amorphous SiO2 with 4.1 Si-CH3 per nm², C atom (in a molecule with no bond to the surface; bonded to 2 H, N and C; one of 4 alike) of intact adsorbed Hf(NEtMe)4, coverage 0.69 per nm² by r2SCAN ΔSCF on r2SCAN+rVV10 geometries (remark: not checked against measurements; one small patch, and a learned potential made the glass) => XPS chemical shift of C 1s vs. C bonded to 2 H, N and C in Hf(NEtMe)4(g) -0.71 eV, initial-state part of the C 1s shift (relative to C bonded to 2 H, N and C in gaseous Hf(NEtMe)4) -0.06 eV, final-state (screening) part of the C 1s shift (relative to C bonded to 2 H, N and C in gaseous Hf(NEtMe)4) -0.65 eV
clean (-111) face of HfO2 in the monoclinic phase, C atom (bonded to 2 H and 2 C; one of 2 alike) of intact adsorbed Ru(EtCp)2, coverage 0.76 × 10¹⁴ cm⁻² by PBEsol ΔSCF on r2SCAN+rVV10 geometries (remark: not checked against measurements) => core-level C 1s binding-energy shift (relative to C bonded to 2 H and 2 C in gaseous Ru(EtCp)2) -0.06 eV
Ru(0001) with one hcp-bound O atom per four top-layer Ru atoms (2×2 periodicity), C atom (in C8H10O2Ru; bonded to 3 C and Ru; one of 2 alike) of the adsorbed product of the step Ru(dmbd)(CO)3 → Ru(dmbd)(CO)2* + CO* (dmbd = 2,3-dimethylbutadiene), coverage 0.99 × 10¹⁴ cm⁻² by r2SCAN ΔSCF on r2SCAN+rVV10 geometries (remark: not checked against measurements; the product may have lower forms) => core-level C 1s binding-energy shift (relative to C bonded to 3 C and Ru in gaseous Ru(dmbd)(CO)3, after adding the adsorbate-free surface's work function) -1.35 eV, initial-state part of the C 1s shift (relative to C bonded to 3 C and Ru in gaseous Ru(dmbd)(CO)3, after adding the adsorbate-free surface's work function) 0.64 eV, final-state (screening) part of the C 1s shift (relative to C bonded to 3 C and Ru in gaseous Ru(dmbd)(CO)3, after adding the adsorbate-free surface's work function) -1.99 eV